Zn₂MnO₄ [Imma]
functional: DFT (PBE)
density: 5.52 g/cm³
ΔE vs. competing phases: 22 meV atom⁻¹
atomization energy per atom: 4.18 eV per atom

Er₂AlSi₂ [Immm]
functional: DFT (PBE)
density: 6.98 g/cm³
ΔE vs. competing phases: -15 meV atom⁻¹
density of states at the Fermi energy: 0.51 per eV per atom